Calculated properties

ThO2 (I41/amd) was studied in DFT (LDA), where its energy difference ΔE with respect to the fluorite structure equals 325.9 meV atom⁻¹.
Within revPBE, monoclinic HfO2 (P21/c) (remark: doubtful: it includes the strain energy of another functional's geometry) is found to have an energy difference ΔE with respect to the fluorite structure of -89.75 meV atom⁻¹.
CaF2 (P42/mnm) was studied in DFT (PBE) (remark: doubtful: it includes the strain energy of another functional's geometry), where its energy difference ΔE with respect to the fluorite structure equals 38.38 meV atom⁻¹.
monoclinic ZrO2 (P21/c) was studied in SevenNet-0 (machine-learned potential), where its energy difference ΔE with respect to the fluorite structure equals -66.21 meV atom⁻¹.